Simulation summary

r2SCAN on PBEsol geometries run on tetragonal Ru₂Al₃ (I4/mmm, No. 139), N atoms randomly occupying interstitial sites, c = 6.0/100 per lattice site finished: rough share of the projected density of states at the Fermi level (on Al) = 11 %, rough share of the projected density of states at the Fermi level (on Ru) = 86 %, rough share of the projected density of states at the Fermi level (on N) = 4 %
r2SCAN on PBEsol geometries run on cubic Al (Fm3̄m, No. 225), randomly distributed substitutional Ir on Al sites, c = 2.9/100 per lattice site finished: rough share of the projected density of states at the Fermi level (on Al) = 84 %, rough share of the projected density of states at the Fermi level (on Ir) = 16 %
r2SCAN on PBEsol geometries run on Mo₄₅Si₃₀C₂₅ as a non-crystalline solid, generated by melt quenching (remark: some light atoms bonded to each other; a learned potential made the glass) finished: rough share of the projected density of states at the Fermi level (on Mo) = 90 %, rough share of the projected density of states at the Fermi level (on Si) = 5 %, rough share of the projected density of states at the Fermi level (on C) = 5 %
r2SCAN on PBEsol geometries run on Ta₇₂Ti₁₈N₁₀ as a non-crystalline solid, generated by melt quenching (remark: a learned potential made the glass) finished: rough share of the projected density of states at the Fermi level (on Ta) = 78 %, rough share of the projected density of states at the Fermi level (on Ti) = 22 %, rough share of the projected density of states at the Fermi level (on N) = 1 %